Formula  Symmetry  System  Theory  Remark  Formation enthalpy [eV per atom]  experiment
Cs2ScInF6 (cesium scandium indium fluoride)  Fm-3m  -  r²SCAN  doubtful: it includes the strain energy of another functional's geometry  -3.3  -
HfSTe  P3m1  -  LDA  -  -1.2  -
TaMoN2 (tantalum molybdenum nitride)  P-3m1  -  GGA-PBEsol  -  -0.9  -
Sr4Bi2O (strontium bismuth oxide)  I4/mmm  -  MACE-MPA-0+D3(BJ) (machine-learned potential)  -  -1.6  -
MgS2 (magnesium sulfide)  R-3m  -  LDA  doubtful: it includes the strain energy of another functional's geometry  -1.0  -
GeBiSbTe4  R3m  sheet, 1 layer  SCAN  doubtful: it includes the strain energy of another functional's geometry  -0.1  -
ordered Mg0.25Cd0.25Zn0.5O  P3m1  -  LDA  doubtful: it includes the strain energy of another functional's geometry  -1.9  -
ZrSnS2Se2  P2/m  atomically thin sheet, 1 layer  LDA  -  -0.9  -
Cu3Sn intermetallic  P63/mmc  -  PET-MAD-S 1.6 (machine-learned potential)  -  0.0  Cu3Sn (orthorhombic Cu3Ti type, Pmmn): formation enthalpy = -0.085 eV/atom
YSc4Al2InN8  Pm  -  GGA-PBE  -  -1.4  -
emplectite CuBiS2  -  -  GGA-PBEsol  -  -0.3  formation enthalpy = -138.2 kJ/mol (298 K, EMF)
Li2BaMgAs2O8  P-3  -  GGA-PBE  doubtful: it includes the strain energy of another functional's geometry  -2.0  -
Hf4S5Se3  Cm  sheet, 1 layer  vdW-DF-cx  doubtful: it includes the strain energy of another functional's geometry  -1.6  -
TiNbS4  Cmmm  -  GGA-PBEsol  -  -1.1  -
LaYAl2O6 (lanthanum yttrium aluminum oxide)  R32  -  GGA-PBE  -  -3.2  -